First-principles data

Compound & Case & Functional & Remark & Result \\
\hline
Ti(C$_{6}$H$_{6}$)(NH$_{3}$)* → Ti(C$_{6}$H$_{6}$)(NH$_{2}$)* + H* on N/Ti-terminated TiN(100) & - & rev-vdW-DF2 & this method puts whole depositions too far uphill & reaction energy (each species adsorbed separately) -0.52 eV \\
MoO(OH)Cl$_{2}$* dissociation to MoO$_{2}$Cl$_{2}$* + H* at the (111) surface of molybdenum & - & RPBE//rev-vdW-DF2 & - & activation barrier from the adsorbed reactant 0.93 eV \\
reaction Rh(acac)3* → Rh(CH3C(O)CHC(CH2)O)(acac)2* + H* on Rh(111) precovered with 0.6 acac per nm² & 1.57 nm² cell, acac: acetylacetonate & harmonic transition-state theory on RPBE//rev-vdW-DF2 & may be too fast, as any rise to the separated fragments isn't counted; the reactant is unbound in this method, so this means little & log10 of the forward rate constant in s⁻¹ (200 °C) 9.3; log10 of the forward rate constant in s⁻¹ (300 °C) 9.9; log10 of the forward rate constant in s⁻¹ (400 °C) 10.4 \\
W adatom on Si-terminated W5Si3-type W5Si3(110) & top atoms shifted to the lowest form found in the cut's own cell & GGA-PBEsol & the same calculation in r2SCAN missed its lab check on pure metals' adatoms & migration barrier (along [001]) 1.26 eV; activation energy of diffusion, formation plus migration (along [001], stoichiometric crystal at 300 °C) 3.32 eV; migration barrier counted from the lowest metastable state on its path (along [001]) 0.76 eV; migration barrier (across [001]) 1.51 eV; activation energy of diffusion, formation plus migration (across [001], stoichiometric crystal at 300 °C) 3.57 eV \\